When hole carriers in Ag2ScInO4 (silver scandium indium oxide) (space group #164) is calculated with r2SCAN + spin-orbit coupling (remark: The undoped crystal's own electrons and holes change the coefficient by 10 μV/K or more up to 10¹⁸ per cm³ at 900 K, and the second set's often at heavier doping and lower temperature too. Those values hang on the gap, and on giving electrons and holes the same relaxation time. r2SCAN usually makes a gap too narrow. HSE06 gives these bands a gap of 2.16 eV), the peak thermoelectric power factor per relaxation time at room temperature is 35 ×10¹⁰ W/(m K² s), the peak thermoelectric power factor per relaxation time at 600 K is 64 ×10¹⁰ W/(m K² s) and the peak thermoelectric power factor per relaxation time at 900 K is 84 ×10¹⁰ W/(m K² s). We ran r2SCAN + spin-orbit coupling on electron transport in K2Pt intermetallic (space group #225) (remark: The undoped crystal's own electrons and holes change the coefficient by 10 μV/K or more up to 10¹⁸ per cm³ at 900 K, and the second set's often at heavier doping and lower temperature too. Those values hang on the gap, and on giving electrons and holes the same relaxation time. HSE06 gives these bands a gap of 1.79 eV) and found that its peak thermoelectric power factor per relaxation time at room temperature is 12 ×10¹⁰ W/(m K² s), its peak thermoelectric power factor per relaxation time at 600 K is 33 ×10¹⁰ W/(m K² s) and its peak thermoelectric power factor per relaxation time at 900 K is 63 ×10¹⁰ W/(m K² s).